YVB4 in P6/mmm by MS-B86bl → calculated band gap 0.0 eV
AgZn3 in #65, using the Cd3Ag cell parameters by HSE06 → calculated band gap 0.0 eV; vs experimental value: unstrained Ag0.25Zn0.75 (alloy, P63/mmc): band gap = 0 eV (a metal, no gap)